Computed values

Formula & Space group & Theory & Result \\
\hline
Cr5MoV4 & P4/mmm & r²SCAN & dNN(V–Cr) 2.55 Å; dNN(Mo–Cr) 2.58 Å \\
AuPt2B & R3m & r²SCAN & dNN(Pt–B) 2.14 Å; dNN(Pt–Au) 2.83 Å \\
In5Co2Mg & P4_2/m & r²SCAN & dNN(Co–In) 2.57 Å; dNN(Mg–Co) 2.65 Å \\
CaAuScTe3 & P21/m & r²SCAN+rVV10 & dNN(Au–Te) 2.73 Å; dNN(Sc–Te) 2.91 Å; dNN(Ca–Te) 3.20 Å \\
SnAg2BaTeSe3 & P1 & r²SCAN+rVV10 & dNN(Sn–Se) 2.54 Å; dNN(Ag–Se) 2.55 Å; dNN(Ag–Te) 2.69 Å; dNN(Ba–Se) 3.42 Å \\
Nb4GeC2N & P-6m2 & r²SCAN & dNN(Nb–C) 2.16 Å; dNN(Nb–N) 2.33 Å; dNN(Nb–Ge) 2.77 Å \\
NiYLa & P2_1/m & r²SCAN & dNN(La–Ni) 2.74 Å; dNN(Y–Ni) 2.86 Å \\
CoRb3O2 & Pnma & r²SCAN & dNN(Co–O) 1.75 Å; dNN(Rb–O) 2.78 Å \\
C6H11ClNO2Rh & P-1 & r²SCAN+rVV10 & dNN(N–H) 1.02 Å; dNN(H–C) 1.09 Å; dNN(C–O) 1.15 Å; dNN(Rh–C) 1.83 Å; dNN(Rh–Cl) 2.35 Å \\
Ba3As2S8 & P-3m1 & r²SCAN+rVV10 & dNN(As–S) 2.13 Å; dNN(Ba–S) 3.03 Å \\
Y3WO7 & Cmcm & r²SCAN+U & dNN(W–O) 1.96 Å; dNN(Y–O) 2.20 Å \\
Pt3Mn2Mg & P4/mmm & r²SCAN & dNN(Mn–Pt) 2.70 Å; dNN(Mg–Pt) 2.75 Å \\
Au2SrGeS4 & I222 & r²SCAN+rVV10 & dNN(Ge–S) 2.24 Å; dNN(Au–S) 2.32 Å; dNN(Sr–S) 3.03 Å \\
RhBaK2O4 & I-4m2 & r²SCAN & dNN(Rh–O) 1.90 Å; dNN(K–O) 2.56 Å; dNN(Ba–O) 2.85 Å \\
AgCu2GeSe4 & I-42m & r²SCAN & dNN(Cu–Se) 2.40 Å; dNN(Ge–Se) 2.40 Å; dNN(Ag–Se) 2.61 Å \\
Ni4CaGe2 & P4_2/mnm & r²SCAN & dNN(Ni–Ge) 2.37 Å; dNN(Ca–Ge) 2.84 Å \\
SnIn2TlBr5 & Cmc2_1 & r²SCAN+rVV10 & dNN(Sn–Br) 2.88 Å; dNN(In–Br) 3.14 Å; dNN(Tl–Br) 3.15 Å \\
RbNaTiF6 & P312 & r²SCAN & dNN(Ti–F) 1.88 Å; dNN(Na–F) 2.28 Å; dNN(Rb–F) 2.82 Å \\
Sr2Au3Ga4Sn & P-4m2 & r²SCAN & dNN(Au–Ga) 2.54 Å; dNN(Ga–Sn) 2.76 Å; dNN(Sr–Ga) 3.39 Å \\
NpCu3Tl2F12 & R-3m & r²SCAN+U+rVV10 & dNN(Cu–F) 1.90 Å; dNN(Np–F) 2.16 Å; dNN(Tl–F) 2.93 Å \\
FrAmO2 & P63/mmc & r²SCAN & dNN(Am–O) 2.41 Å; dNN(Fr–O) 3.17 Å \\
Cu15Pd2La2 & R-3m & r²SCAN & Cu–Cu nearest-neighbor distance 2.45 Å; Pd–Pd nearest-neighbor distance 2.62 Å; dNN(La–Pd) 2.90 Å \\
SnCa2Ge2 & P4/mbm & r²SCAN & Ge–Ge nearest-neighbor distance 2.50 Å; dNN(Sn–Ge) 2.96 Å; dNN(Ca–Ge) 3.09 Å \\
NaLuCu2P2 & P-3m1 & r²SCAN & dNN(Cu–P) 2.28 Å; dNN(Lu–P) 2.87 Å; dNN(Na–Cu) 3.06 Å \\
Ni5Ti3 & P4/mmm & r²SCAN & dNN(Ti–Ni) 2.46 Å \\
GaAg2Sc3 & P4/mmm & r²SCAN & dNN(Sc–Ga) 2.91 Å; dNN(Sc–Ag) 2.93 Å \\
CaCoTeO6 & Cc & r²SCAN+U & dNN(Co–O) 1.83 Å; dNN(Te–O) 1.91 Å; dNN(Ca–O) 2.36 Å \\
Pb3SrS4 & Cmmm & r²SCAN+rVV10 & dNN(Sr–S) 2.97 Å; dNN(Pb–S) 2.98 Å \\
Al7Zn4Ca3 & C2/m & r²SCAN & dNN(Zn–Al) 2.57 Å; dNN(Ca–Zn) 3.07 Å \\
C10H16Cl2N4O8 & P-1 & r²SCAN+rVV10 & dNN(H–N) 1.02 Å; dNN(C–H) 1.08 Å; dNN(C–N) 1.33 Å; dNN(O–Cl) 1.45 Å \\
NiK6Br8 & Fm-3m & r²SCAN+U+rVV10 & dNN(Ni–Br) 2.63 Å; dNN(K–Br) 3.21 Å \\
ordered TiGe0.25Si0.75 & P2_1/m & r²SCAN & Si–Si nearest-neighbor distance 2.39 Å; dNN(Ge–Si) 2.47 Å; dNN(Ti–Si) 2.55 Å; dNN(Ti–Ge) 2.57 Å \\